Simulation summary

According to DFT (r2SCAN), In3BP4 (Pmm2, no. 25) has a crystallographic density D_x of 4.604 g/cm3, an average nearest-neighbour interatomic distance of 2.275 Å, a cell parameter a of 3.888 Å, a unit-cell parameter b of 7.879 Å, a unit-cell edge length c of 5.641 Å and an average nearest-neighbor distance around In (CN = 4) of 2.534 Å.

According to DFT (r2SCAN), Al4Cd3PtSr2 (P-4m2, no. 115) has a crystallographic density D_x of 5.913 g/cm3, an average nearest-neighbour interatomic distance of 2.827 Å and an average nearest-neighbor distance around Al (CN = 4) of 2.681 Å.

At the DFT (r2SCAN) level, Ti3Hf5C2N4 (P1, no. 1) shows a crystallographic density D_x of 10.48 g/cm3, an average nearest-neighbour interatomic distance of 2.164 Å, a cell parameter a of 6.022 Å, a unit-cell parameter b of 6.110 Å, a unit-cell edge length c of 6.265 Å and an average nearest-neighbor distance around Hf (CN = 4) of 2.223 Å.

According to DFT (r2SCAN), Pb2Ru (I4/mcm, no. 140) has a crystallographic density D_x of 13.08 g/cm3, an average nearest-neighbour interatomic distance of 2.886 Å, a cell parameter a of 6.639 Å, a unit-cell edge length c of 5.937 Å and an average nearest-neighbor distance around Pb (CN = 15) of 3.346 Å.

According to DFT (r2SCAN), Co2TiZrGe2 (Pmn2_1, no. 31) has a crystallographic density D_x of 7.675 g/cm3, an average nearest-neighbour interatomic distance of 2.465 Å, a cell parameter a of 3.859 Å, a unit-cell parameter b of 6.391 Å, a unit-cell edge length c of 7.058 Å and an average nearest-neighbor distance around Zr (CN = 16) of 2.985 Å.

At the DFT (r2SCAN) level, Fe2VS4 (Pm, no. 6) shows a crystallographic density D_x of 4.361 g/cm3, an average nearest-neighbour interatomic distance of 2.213 Å, a cell parameter a of 8.801 Å, a unit-cell parameter b of 3.219 Å, a unit-cell edge length c of 8.878 Å and a lattice angle β of the conventional cell of 118.3 °.

At the DFT (r2SCAN) level, YbPd5 (P6/mmm) shows a crystallographic density D_x of 11.08 g/cm3, an average nearest-neighbour interatomic distance of 2.711 Å, a cell parameter a of 5.243 Å, a unit-cell edge length c of 4.439 Å and an average nearest-neighbor distance around Pd (CN = 6) of 2.660 Å.

According to DFT-PBEsol, Al6ZnMgEu2 (C222, no. 21) has a crystallographic density D_x of 4.449 g/cm3, an average nearest-neighbour interatomic distance of 2.718 Å, a cell parameter a of 6.036 Å, a unit-cell parameter b of 11.36 Å, a unit-cell edge length c of 6.050 Å and an average nearest-neighbor distance around Mg (CN = 8) of 2.874 Å.

According to DFT-PBEsol, InZn3Co8Mn4 (Pm-3m, no. 221) has a crystallographic density D_x of 9.095 g/cm3, an average nearest-neighbour interatomic distance of 2.420 Å, a cell parameter a of 5.677 Å, an average nearest-neighbor distance around Zn (CN = 8) of 2.434 Å and an average nearest-neighbor distance around In (CN = 8) of 2.535 Å.

According to DFT-PBEsol, CuLiHPS4 (P1, no. 1) has a crystallographic density D_x of 2.780 g/cm3, an average nearest-neighbour interatomic distance of 1.941 Å, a cell parameter a of 4.917 Å, a unit-cell parameter b of 5.115 Å, a unit-cell edge length c of 6.483 Å and an average nearest-neighbor distance around Cu (CN = 4) of 2.281 Å.

At the hybrid DFT (HSE06) level, AlScGa4Y2N8 (Amm2, no. 38) shows a crystallographic density D_x of 5.083 g/cm3, an average nearest-neighbour interatomic distance of 1.985 Å, a cell parameter a of 6.822 Å, a unit-cell parameter b of 6.743 Å, a unit-cell edge length c of 9.100 Å and an average nearest-neighbor distance around Al (CN = 4) of 1.907 Å.

At the DFT (r2SCAN) level, Hf4O3N2 (C2/m, no. 12) shows a crystallographic density D_x of 12.08 g/cm3, an average nearest-neighbour interatomic distance of 2.154 Å, a cell parameter a of 9.878 Å, a unit-cell parameter b of 4.385 Å, a unit-cell edge length c of 6.959 Å and a lattice angle β of the conventional cell of 133.9 °.